First-principles data

At the DFT-PBEsol level, B3N4Sc [#215] shows a calculated direct band gap of 3.467 eV. At the MACE-MPA-0 (machine-learned potential) level, NiPd4Se [C2/m] shows an E_f of -0.04 eV atom⁻¹. According to rev-vdW-DF2, Al6SSe3Te2 [#156] (-2% biaxial strain parallel to (0001)) has an atomic volume of 25.7 Å³ per atom. According to MACE-MPA-0 (machine-learned potential), CdCeCu2 [#194] has a B_0 of 62 GPa. At the DFT (r2SCAN) level, HfMgTe4Tl2 [#132] shows an E_f of -0.61 eV atom⁻¹. At the hybrid DFT (HSE06) level, GeSi5 [C222] (-1.5% biaxial strain in the (001) plane) shows a conduction-band effective mass of 0.34 m₀. At the PET-MAD-S 1.6 (machine-learned potential) level, MoRu2Ti [#123] shows a B_0 of 193 GPa. At the MACE-MPA-0 (machine-learned potential) level, strontium tin oxide [#74] (+1.2% axial strain in the [010] direction) shows a strain energy per atom of 1.182 meV per atom and a uniaxial stress (+ tensile, − compressive) of 2.267 GPa. At the DFT-PBEsol level, La2Mn3Sn4Zn [#115] (remark: not the ground state) shows an E_f of -0.27 eV atom⁻¹. At the hybrid DFT (HSE06) level, CuRu5W2 [#38] shows a wavenumber of the lowest-lying optical phonon at the Brillouin zone centre (negative if imaginary) of 92.82 1/cm. At the DFT (r2SCAN) level, AgPt8 [#139] shows an E_f of 0.03 eV atom⁻¹. According to DFT-PBEsol, BaO6SrZr2 [#51] (33% unlike-species pairs, Pmma ordering) has an E_f of -3.41 eV atom⁻¹. According to DFT-PBEsol, HfMo4O16Zr [#5] (-0.5% biaxial strain parallel to (001)) has a harmonic mean of the directional hole effective masses of 2.008 m₀, a median energy of optical excitations of 6.391 eV, a strain energy per atom of 0.530 meV per atom and an average of the two in-plane principal stresses (tension taken as positive) of -1.030 GPa. According to DFT-PBEsol, stannite-type CZGeSe has an E_f of -0.34 eV atom⁻¹. At the DFT (LDA) level, Fe2Ga3 [P-3m1] shows a C13 of 47.85 GPa, a C33 of 328.8 GPa, a C44 of 56.69 GPa, a maximum local spin moment of 1.689 Bohr magnetons, an E_MAE (easy axis > 0) of 0.052 meV per atom and a K_MCA (> 0 for an easy axis) of 0.620 MJ/m³. According to DFT (r2SCAN), GeIr3Mn2 [#194] (remark: not the ground state) has an E_f of -0.21 eV atom⁻¹. At the GAM level, CoNi4PtW6 [#38] (remark: doubtful: it includes the strain energy of another functional's geometry) shows an E_f of 0.18 eV atom⁻¹. According to DFT (r2SCAN), scheelite yttrium orthoniobate has a strong optical absorption onset E_onset at 10 μm⁻¹ of 4.764 eV, a R(589 nm) of 14.52 %, a n(589 nm) of 2.231, an extinction coefficient k at 589 nm of 0.000, a n(193 nm) of 2.510 and an extinction coefficient k at 193 nm of 0.820. According to AM05, AgZn [#227] has a density of states within about 0.2 eV of the Fermi energy of 0.277 states/eV per atom. According to DFT (r2SCAN), Ag2LiSe4Ta [#82] (-3% axial strain in the [100] direction) (remark: doubtful) has a harmonic mean of the directional hole effective masses of 0.899 m₀. According to optB88-vdW, carbon bisulfide [#60] (0.5 GPa) has an atomic volume of 24.4 Å³ per atom. According to hybrid DFT (HSE06), Cu2SiSe3 [Cc] (-2.4% biaxial strain in the (010) plane) has a calculated direct band gap of 1.599 eV and a harmonic mean of the directional hole effective masses of 0.356 m₀. According to EAM (force field), Al3Ti2 [#139] (remark: doubtful: it relaxed to a cell whose proportions differ from the given one's by over 8%) has a B_0 of 55 GPa. At the HSE06@PBE level, tetragonal barium tungsten oxide (-2.25% biaxial strain parallel to (001)) shows a calculated energy band gap of 6.51 eV. At the rVV10 level, C10H8N6 [#4] (0.5 GPa) shows a calculated direct band gap of 3.601 eV. At the DFT-PBEsol level, NpCr2Ge2 [I4/mmm] shows a calculated energy band gap of 0.00 eV. At the SevenNet-0 (machine-learned potential) level, TaMo6Cr [Cmmm] shows a B_0 of 232 GPa. According to r²SCAN+rVV10, C14H24CoN2O15As4 [#15] has an E_f of -0.57 eV atom⁻¹. According to DFT (r2SCAN), In5Ta4Zn [#123] has a density of 11.63 g/cm^3, an average nearest-neighbour interatomic distance of 2.928 Å, a length of lattice vector a of 2.928 Å, a unit cell dimension c of 22.72 Å and an average of the 12 shortest interatomic distances from the Ta site of 3.020 Å. According to hybrid DFT (HSE06), Hg3Zn3S2Se4 [Cm] has an E_f of -0.56 eV atom⁻¹. At the DD-RSH-CAM level, C8O4Te2 [#58] shows a calculated energy band gap of 2.44 eV. At the DFT (r2SCAN) level, PtRhV4 [#216] (+1.2% biaxial strain parallel to (001)) shows an atomic volume of 13.5 Å³ per atom.